Compound; Space group; Method; Remark; Result; observed
trigonal RbSc15O4; #164; r2SCAN; the magnetic order is undecided; magnetic moment per atom 0.40 μB/atom; -
monoclinic Mg12Ni23VO36; #8; r²SCAN+U; -; mean atomic volume 9.2 Å^3/atom; -
rhombohedral Ga2TeSe; #160; r²SCAN+rVV10; -; E_f -0.51 eV atom⁻¹; -
rhombohedral Y2PtSb2; #160; r2SCAN; -; mean atomic volume 26.7 Å^3/atom; -
orthorhombic MgNiIr4Zn2; #25; r2SCAN; -; E_f -0.17 eV atom⁻¹; -
cubic Zr26N27 (100) surface; #225; LDA; -; γ_surf 1.66 J/m^2; -
tetragonal SrMg2Ga2N4; #83; r2SCAN; -; compression modulus 130 GPa; -
orthorhombic Sc2O3; #60; HSE06; -; calculated smallest direct gap 5.47 eV; Sc2O3 (Ia-3): band gap = 6.0 eV (approximate)